compound, space group, theory, result
CuPt6Mn, #225, r²SCAN, DOS at the Fermi level (SOC included) 0.85 per eV per atom; cohesive energy with SOC 5.04 eV atom⁻¹
AlTa3B4, #47, r²SCAN, DOS at the Fermi level (SOC included) 0.43 per eV per atom; cohesive energy with SOC 7.00 eV atom⁻¹
Bi4Au2Sr, #65, r2SCAN+rVV10, DOS at the Fermi level (SOC included) 0.37 per eV per atom
PuNpU2S4, #2, r²SCAN, DOS at the Fermi level (SOC included) 0.42 per eV per atom
AlIn4Au5, #1, r²SCAN, DOS at the Fermi level (SOC included) 0.31 per eV per atom
Zn3AuIrNiZr3, #174, r²SCAN, DOS at the Fermi level (SOC included) 0.54 per eV per atom
AuTi4C2, #63, r²SCAN, DOS at the Fermi level (SOC included) 0.50 per eV per atom
ZnCo2ZrHf, #44, r²SCAN, DOS at the Fermi level (SOC included) 0.53 per eV per atom; cohesive energy with SOC 4.75 eV atom⁻¹
PtScB4, #55, r²SCAN, DOS at the Fermi level (SOC included) 0.28 per eV per atom; cohesive energy with SOC 6.13 eV atom⁻¹
U2LiCs3Te6, #12, r2SCAN+rVV10, DOS at the Fermi level (SOC included) 0.39 per eV per atom
Ga4Zn3PtBa2, #115, r²SCAN, DOS at the Fermi level (SOC included) 0.41 per eV per atom
Au3CuTi4, #99, r²SCAN, DOS at the Fermi level (SOC included) 0.51 per eV per atom
PtNi, #139, r²SCAN, DOS at the Fermi level (SOC included) 0.87 per eV per atom; cohesive energy with SOC 4.93 eV atom⁻¹
Ta2Rh2Au, P4/mbm, r²SCAN, DOS at the Fermi level (SOC included) 0.68 per eV per atom
CaCuBi2, P4/nmm, r2SCAN+rVV10, DOS at the Fermi level (SOC included) 0.47 per eV per atom
Zn2IrZr, #59, r²SCAN, DOS at the Fermi level (SOC included) 0.38 per eV per atom; cohesive energy with SOC 4.29 eV atom⁻¹